Crystal & Symmetry & Method & Remark & Result \\
\hline
Ba2V3O9 & P21 & r2SCAN+U & - & max. AM spin splitting 0.01 eV; avg. altermagnetic splitting ΔE_avg 0.003 eV; energy gain of the most stable altermagnetic configuration over the lowest non-altermagnetic one 0.0 meV per magnetic atom \\
KSbCl₆ & Fm3̄m & r2SCAN+rVV10 & - & net magnetic moment μ 0.00 μB per atom \\
Rb₂KYF₆ & R3 & DFT-HSE06 & - & calculated direct gap Eg^dir 8.38 eV \\
Na2LiAlF6 & R-3 & DD-r2SCANH & - & calculated bandgap energy 14.10 eV \\
TbMoO4Cl & C2/m & DFT-HSE06 & 4f levels left out & calculated bandgap energy 3.87 eV \\
V₃HO₃ & Pm3̄m & DFT-PBE & - & cell volume per atom 8.7 Å³ per atom \\
Th₂MnAl₄ & Cmcm & DFT-r2SCAN & - & formation energy -0.42 eV atom⁻¹ \\
CdMnO₃ & Pnma & a test of r2SCAN+U's magnetic order (no splitting calculated) & - & average altermagnetic spin splitting (HSE06) 0.000 eV \\
CsIn₂SbO₆ & C2/m & DFT-r2SCAN & - & bulk elastic modulus 53 GPa \\
thallium(I) fluoride & Cmcm & DFT-PBE & - & calculated direct gap Eg^dir 2.61 eV \\
potassium triniobate & P2₁/m & r2SCAN+rVV10 & - & net magnetic moment μ 0.00 μB per atom \\
LiTlPo & R3̄m & DFT-HSE06 & - & calculated direct gap Eg^dir 1.53 eV \\